Simulation summary

Crystal  System  Theory  Remark  E_CBM - E(0/2−) [eV]  E_CBM - E(0/−) [eV]  E_CBM - E(−/2−) [eV]
interstitially incorporated O2 molecule in amorphous InGaZnO4 prepared by melt quenching at 3 K/ps  site bordering a void, geometry at charge 0: spin-triplet O2, both O atoms without metal bonds  HSE06 (relaxed in HSE06)  a learned potential made the glass; not checked against measurements, and a related check on crystals missed; one site in one model  0.58  0.74  0.41